First-principles data

With HSE06, we obtain for the W-La pair (W_Hf–La_Hf) in monoclinic hafnium oxide (charge -1, spin 1, about C1 symmetry, nucleus: Hf with 7 O at 2.04 to 2.24 Å, 3.49 Å from the atom with the most spin) (remark: hardly checked against measurements for such a metal; the isotropic part lacks core polarization) an A_iso(¹⁷⁷Hf) of 4.86 MHz and a dipolar ¹⁷⁷Hf hyperfine coupling constant T (A∥ = a_iso + 2T) of 0.23 MHz.